First-principles data

RhPtGe (space group F-43m, #216)
functional: GGA-PBEsol
near-Fermi-level density of states (DOS, window half-width ≈ 0.2 eV): 0.355 states/eV per atom
⟨vF⟩: 8.204 10⁵ m/s
Hill-averaged shear modulus GH: 68.63 GPa
VRH Young's modulus: 185.7 GPa
C11: 344.8 GPa
C12: 143.4 GPa

Na3Ca2TaO6 (space group Fddd), (001) surface, 9.8 Å film
functional: optB88-vdW
electron affinity: 1.29 eV